crystal & symmetry & method & density of states within about 0.2 eV of the Fermi energy [states/eV per atom] \\
\hline
Y3CuO & P4/mbm & DFT-HSE06 & 0.611 \\